Calculated properties

- Mo2NbN3 (No. 174), -1.5% [0001] uniaxial strain: r2SCAN volume 11.0 Å³/atom
- 2H-tungsten diselenide (No. 194), at 6 gigapascals: optB86b-vdW calculated band gap 0.66 eV; vs measured: WSe2 (P63/mmc) at ambient pressure: band gap 1.2 eV (indirect)
- La2Au4GaSb (No. 166), (10-10) biaxial strain, ε = +1.2%: PBEsol strain normal to the (10-10) plane -1.810 %
- Mg3Cd3S5Se (No. 156): PET-OMat-S (machine-learned potential) shear modulus (Hill average) 17.77 GPa, Young's modulus (Hill average) 47.86 GPa, elastic constant C11 76.66 GPa, elastic constant C12 42.94 GPa, elastic constant C13 35.31 GPa, elastic constant C33 86.91 GPa